| Formula | Symmetry | Case | Method | Remark | Result |
|---|---|---|---|---|---|
| La on W's site in free-standing monolayer 2H-WS2 | - | - | rev-vdW-DF2 | a further charge may be stable | favoured charge state q for E_F in the middle of the gap -1 e |
| amorphous SiO2 slab terminated by 4.1 F per nm² | - | MoCl5 adsorbed, 1.45 nm² cell | transition-state theory on rev-vdW-DF2//r2SCAN+rVV10 | not checked against measurements; one patch of a glass that a learned potential made; the slab has a lower form | lg(k_des/s⁻¹), molecular desorption, T = 150 °C 12.3 |
| LaOs2B2 | Fddd | r2SCAN structure, axes a < b < c | LAK + Boltzmann transport with a constant relaxation time | the same calculation in r2SCAN missed its lab check on Hall coefficients for a constant mean free path; the mean Hall coefficient's sign depends on the scattering that is assumed; so anisotropic that a polycrystal's value can lie far from the mean | ordinary R_H at 295 K (H ∥ a, low-field limit, negative if electron-like) -3.79 ×10⁻¹⁰ m³/C; ordinary Hall effect (OHE) coefficient in a weak b-axis magnetic field at 295 K (negative for electrons) -2.45 ×10⁻¹⁰ m³/C; R_H (ordinary, B → 0, B ∥ c, T = 295 K, negative if electron-like) -0.475 ×10⁻¹⁰ m³/C; ordinary ⟨R_H⟩ (295 K, B → 0, orientation average) -2.24 ×10⁻¹⁰ m³/C |
| CH3C(CH2)C(CH2)CH2(ads) → CH2C(CH2)C(CH2)CH2(ads) + H(ads) on Al-terminated RuAl(100) | - | - | RPBE//rev-vdW-DF2 | not checked against measurements | energy of reaction with all species adsorbed separately -0.13 eV |
| a-InGaZnO4 (low density, 5.24 g/cc) | - | O atom (bonded to 2 In and 2 Zn; to 2 In and 1 Zn without the defect; 3.39 Å from the defect) at interstitial H (charge -1; as a hydroxyl; nearest metals In at 2.6 Å, In at 2.6 Å, Ga at 2.7 Å, Ga at 2.8 Å and In at 2.8 Å) | LAK on r2SCAN geometries | such values missed their lab check; a learned potential made the glass; metals trap two of the electrons, and in HSE06 such forms are almost never as stable as charge +1 | nuclear quadrupole coupling constant C_Q of ¹⁷O 4.21 MHz |
| 4H-silicon carbide | - | C_{Si} defect, 4H polytype, charge 0, C3v symmetry, local vibrational mode: the 3rd highest of 3, mainly a stretch of C-C, in a phonon gap | RPBE at r2SCAN's lattice | its lab check passed, but had no case like this | harmonic vibrational frequency 696 cm^-1 |
| a-Ga2O3 | - | O atom (bonded to 3 Ga at 1.84 to 1.92 Å) (the 3rd highest in coupling of 3 such), defect-free, quenched sample 4 | HSE06 on r2SCAN geometries | such values missed their lab check; a learned potential made the glass | nuclear quadrupole coupling constant C_Q of ¹⁷O 3.89 MHz |
| otherwise H-covered Si(001)-2×1 with rebonded SB steps | - | reaction GeH3* + H* → GeH2* + H2(g) (elimination from an adsorbed fragment; the group's H leaves with the other site's H, and its Ge atom bonds to that site) at two neighbouring rebonded atoms at a step's foot (Si-GeH3 and Si-H), 4.73 nm² cell | r2SCAN+rVV10 | - | transition-state interatomic distance of the H–H bond made in the reaction 0.90 Å; d(Ge–Si) at the TS (bond formed) 3.04 Å; R(Ge-H) in the transition-state geometry, bond broken 2.26 Å; R(Si-H) in the transition-state geometry, bond broken 1.76 Å; lower bound on the imaginary vibrational wavenumber of the transition state 924 cm^-1 |